Simulation summary

r2SCAN molecular dynamics run on β-Si3N4(0001) with 6.0 F and 6.0 NH per nm², recoil ejection of NH from the surface, kick along the outward normal to the group NH as a whole, which has 2 N-Si bonds to the surface and whose N lies 1.32 Å below the highest atom, 1.50 nm² cell at 0 K, one trajectory after a recoil of 12.06 eV finished: strongest force attracting the NH species back towards the surface = 7.78 eV/Å, NH displacement along the outward normal at peak force = 0.89 Å, polar ejection angle θ of NH at the moment of escape = 42 °, tangential translational energy of the NH fragment as it breaks free of the surface = 0.39 eV, internal (rotational + vibrational) kinetic energy of the ejected NH as it comes clear = 0.41 eV, slab kinetic energy as NH clears the surface = 2.52 eV